Compound & System & Functional & Remark & Change in oxygen K-edge X-ray absorption onset energy from that of the same atom without the defect [eV] & E_centroid(with defect) − E_centroid(without defect) for the same atom's O K-edge absorption [eV] \\
\hline
amorphous InGaZnO4 (cooled at 270 K/ps) & O atom (neighbours Ga at 1.83 Å (which has 4 O), Zn at 2.07 Å (4 O), Zn at 2.07 Å (3 O), In at 2.14 Å (6 O); 3.06 Å from the defect) at an O vacancy (charge +2; the missing O was bonded to 1 In, 1 Ga and 1 Zn; nearest metals Zn at 2.1 Å, In at 2.5 Å, Ga at 3.0 Å, Ga at 3.1 Å and Ga at 3.5 Å) & LAK with a full core hole on r²SCAN geometries & such values missed their lab check; a learned potential made the glass & 0.62 & 0.31 \\